Simulation summary

r2SCAN molecular dynamics run on hydroxylated monoclinic HfO2(-111), with 2.3 terminal OH, 2.3 bridging OH and 2.3 H2O per nm², one impact of a neutral 25 eV Ar atom, perpendicular incidence, path 1.16 Å from H lying 0.2 Å above the top and 1.18 Å from O lying 0.3 Å below the top, slab temperature 0 K (remark: not checked against measurements; the total energy wasn't well conserved; one trajectory, not a mean) finished: exit energy of the reflected Ar = 7.17 eV, ratio of outgoing to incoming kinetic energy for scattered argon = 28.7 %
r2SCAN+rVV10 run on a-SiO2 (4.1 OH/nm²), gain peak (mostly the O-C stretch of CH3 bonded to O; the higher in wavenumber of 2 such) in the infrared difference spectrum (after less before, reacting groups only, field normal to the surface, 20 cm-1 line width) of the step O-H* + Si(nPr)(OMe)3 → O-Si(OMe)3* + C3H8, 1.5 nm² supercell (remark: not checked against measurements; one small patch, and a learned potential made the glass; the product may have lower forms) finished: gain in integrated IR intensity per cell, taken as that of one line of matching height = 80 km/mol